DFT results

According to PBE, a (110)-oriented surface of ordered Hf0.5Zr0.5O2 (space group I4_1/a) (slab thickness = 3.6 Å) has a valence band maximum below the vacuum level of 6.17 eV.
At the RPBE level, a (0001)-oriented surface of α-quartz germanium oxide (space group P3_221) (slab thickness = 5.8 Å) shows a valence band maximum below the vacuum level of 7.99 eV.
According to PBE, a (10-10) film of MgTe (about 12 Å thick, with Se for the outermost Te) has a valence band maximum below the vacuum level of 5.82 eV.
At the PBE level, a (10-10)-oriented surface of GaN (gallium(III) nitride) (slab thickness = 13.8 Å) shows a valence band maximum below the vacuum level of 5.68 eV. Experiment gives GaN (P63mc) an ionisation energy of 7.5 eV (p-type; sum of electron affinity and band gap).
According to PBEsol+D3(BJ), a sheet of Sb2Te3 (antimony tritelluride) (space group R-3m) (1L nanosheet) has a valence band maximum below the vacuum level of 4.94 eV.
At the PBE level, a (100)-oriented surface of zircon-type lanthanum orthovanadate (slab thickness = 11.3 Å) shows a valence band maximum below the vacuum level of 6.96 eV.
At the r²SCAN level, the (001) surface of rock-salt AgCl (space group Fm-3m) (16.3 Å film) shows a valence band maximum below the vacuum level of 5.51 eV. Experimentally, AgCl (Fm-3m) has an ionisation energy of 6 eV (photoemission threshold).
According to HSE03, a (010)-oriented surface of TiO2 (titania) (space group Pnma) (slab thickness = 5.7 Å) has a valence band maximum below the vacuum level of 8.75 eV. When TiO2 (anatase, I41/amd) is measured, the ionisation energy is 7.3 eV (valence band maximum relative to vacuum).
According to PBE, a sheet of HfSSe (space group P3m1) (2 layers) has a valence band maximum below the vacuum level of 5.73 eV.
At the LAK level, a (110)-oriented surface of B1 potassium hydride (slab thickness = 11.9 Å) shows a valence band maximum below the vacuum level of 3.66 eV.
At the PBEsol level, a (11-20)-oriented surface of CdSnSb2 (space group R3m) (slab thickness = 9.3 Å) shows a valence band maximum below the vacuum level of 4.56 eV.
According to HSE06@PBE, a sheet of MoSSe (space group P6_3mc) (3L) (remark: doubtful) has a valence band maximum below the vacuum level of 3.98 eV.
According to PBE, a (100)-oriented surface of ordered In0.75Ga0.25Te (space group I-42m) (slab thickness = 8.3 Å) has a valence band maximum below the vacuum level of 5.08 eV.
At the PBE level, the (110) surface of CdPdO2 (space group Pmna) (5.3 Å film) shows a valence band maximum below the vacuum level of 5.12 eV.
According to r²SCAN, a (110)-oriented surface of AlAs (aluminium arsenide) (slab thickness = 6.1 Å) has a valence band maximum below the vacuum level of 5.61 eV. When AlAs (F-43m) is measured, the ionisation energy is 6 eV.
According to WC, a (001)-oriented surface of Si (elemental silicon) (10.9 Å thick hydrogen-passivated film) has a valence band maximum below the vacuum level of 5.00 eV.